* CH3C(CH2)(CH3)NH2 adsorbate on Pt(111): rev-vdW-DF2 d(C_ads–Pt_surf), shortest 2.08 Å, d(N_ads–Pt_surf), shortest 2.12 Å, max. C-C bond length (adsorbate) 1.54 Å, C–N bond length in the adsorbate 1.51 Å